Simulation summary

Q: What does SCAN give for SnPdTh in F-43m?
A: The electron effective mass is 0.28 m₀.

Task: estimate the SCAN result for ordered Hg0.5Zn0.5S in Cm (uniaxially strained by +1.5% along [010]).
Answer: electron effective mass 0.10 m₀

Q: What does DFT-PBEsol give for MnCdSe2 in Cm (uniaxially strained by +2.25% along [001])?
A: The electron effective mass is 0.15 m₀.

Task: estimate the DFT-PBE result for Hf2ScKO6 in Amm2 (external pressure of 10 GPa) (remark: doubtful).
Answer: electron effective mass 2.74 m₀